Computed values

When amorphous Si29S71 is calculated with r²SCAN+rVV10 (remark: a learned potential made the glass), the electronic dielectric constant is 3.49 and the static dielectric constant is 4.41.
We ran r²SCAN+rVV10 on amorphous 80ZnO-12SnO2-8HfO2 (mol%) (remark: a learned potential made the glass) and found that its electronic dielectric constant is 4.22 and its static dielectric constant is 14.9.